compound	symmetry	theory	result
Ba2Pd3Zn	Pmm2	r2SCAN	absorption of a small sphere in water (400 to 700 nm) 19 μm²/μm³; absorption of a small sphere in water (700 to 1350 nm) 7.7 μm²/μm³
monoclinic GeVMoO6	Pc	r2SCAN+U	quadrupole coupling size (V) 9.86 MHz; highest NQR line (V) 2.10 MHz; field gradient Vzz (Mo) -9.98 ×10²¹ V/m²; field gradient's asymmetry (Mo) 0.23; quadrupole coupling size (Mo) 5.31 MHz; highest NQR line (Mo) 1.58 MHz